Calculated properties

Within r2SCAN on HSE06 geometries, Ge on Al's site next to a vacancy of Al in wurtzite AlN in P63mc (charge +1, spin 3/2, about Cs symmetry, nucleus: Al with 4 N at 1.87 to 1.88 Å, 1.88 Å from the atom with the most spin, mean of 2 alike) (remark: the sign means little, as η is near 1) is found to have a quadrupole coupling constant CQ(²⁷Al) of -2.68 MHz.